Computed values

| crystal | symmetry | system | functional | remark | result |
|---|---|---|---|---|---|
| ceria (CeO2) | Fm-3m | B on O's site, with the pure elements as reservoirs | rev-vdW-DF2 with HSE06 band edges | an unsure finite-size correction; not checked against measurements | formation energy (EF = Eg/2) -0.03 eV; equilibrium charge state for a mid-gap Fermi level 5 e |
| pristine Ta(110) | - | C atom (bonded to 3 H and N; one of 2 alike) of intact adsorbed SiMe3(NMe2), at a coverage of 0.81/nm² | r²SCAN ΔSCF on r²SCAN+rVV10 geometries | its lab check passed, but had no case like this | EB(C 1s) (EF = 0, calibrated to one experimental line) 285.86 eV |
| product complex of the gas-phase reaction Hf(CH3)2Cp2 + Si(NH2)4 → Hf(CH3)2(NH2)Cp + Si(NH2)3(cyclo[CHCHCHCHCH]) | - | singlet; second reactant: a molecular model of an amino group; surface modeled: silicon nitride | PBE0-D3(BJ)//ωB97X-D3(BJ) | not checked against measurements | enthalpy relative to the separated reactants at 298 K 91.0 kJ/mol |
| near-interface C interstitial in Si₄O₅N₂/Si(001) | - | 0.7 Å into the Si from interface 2, bonded to 1 H + 3 Si at charge +2, bonded to 3 Si at charge -2 | r2SCAN | one site in one model; one charge is only metastable; includes a wider rearrangement of the stack; its rebonding leaves an atom further out short of a bond; not converged with the cell's size; the same calculation in HSE06 missed its lab check | (-1/-2) charge transition level above the Si VBM 1.21 eV |
| pristine Ti(0001) | - | ordered monolayer of the phosphonic acid C10H6F17O3P (R-PO(OH)2 → RPO3H* + ½ H2, R = 1H,1H,2H,2H-perfluorodecyl), surface density 2.69 molecules per nm², 1 in each cell | rev-vdW-DF2 | not checked against measurements; r2SCAN+rVV10's magnetism here may be an artefact; a packing that reacted further is lower, so the layer may not last; without spin, though the layer may be magnetic | monolayer formation energy per molecule from the uncoated substrate and the vapor (negative values favorable) -4.74 eV; monolayer formation energy per unit area from the uncoated surface and the gas (negative if favourable) -12.8 eV/nm² |
| rutile cell of 16 TiO₂ formula units with 1 Ti replaced with In and 1 Li inserted interstitially | - | most stable configuration found, cell and ions fully relaxed, P1 symmetry, ideal rutile axes (a ≤ b) | PBEsol | the same calculation in r2SCAN+rVV10 missed its lab check; the rutile cell can't hold a distortion that may lower it; undoped rutile TiO2 comes out much too soft | soft phonon frequency for polarization along a 54 cm^-1; b-axis soft-mode frequency 54 cm^-1; c-axis soft-mode frequency 70 cm^-1; soft-mode dielectric strength normalised to the sum over all polar phonons (E ∥ a) 0.25; soft-mode share of the b-axis lattice permittivity 0.30; fractional soft-mode contribution to ε_ion along c 0.13 |
| hydroxylated anatase TiO₂ (001) facet with 4.7 singly coordinated OH groups per nm² | - | Cl atom (bonded to 2 F, and to O of the surface) of intact adsorbed ClF3, at a coverage of 0.78/nm² | r²SCAN ΔSCF on r²SCAN+rVV10 geometries | not checked against measurements; the real surface's full reconstruction is left out; partly dissociated, with a bond stretched by over 18%; functionals disagree widely | Cl 2p3/2 BE shift, initial-state part (reference: Cl bonded to 3 F in gas-phase ClF₃) -0.44 eV |
| bare Ru(0001) | - | C atom (bonded to N and 3 C; one of 2 alike) of intact adsorbed SiH2(NHtBu)2, coverage 0.63 per nm² | r²SCAN ΔSCF on r²SCAN+rVV10 geometries | not checked against measurements; at best metastable, as a reacted form is lower | core-level C 1s binding-energy shift (relative to C bonded to N and 3 C in gaseous SiH2(NHtBu)2, after adding the adsorbate-free surface's work function) -0.52 eV; initial-state part of the C 1s shift (relative to C bonded to N and 3 C in gaseous SiH2(NHtBu)2, after adding the adsorbate-free surface's work function) 1.12 eV; final-state (screening) part of the C 1s shift (relative to C bonded to N and 3 C in gaseous SiH2(NHtBu)2, after adding the adsorbate-free surface's work function) -1.64 eV |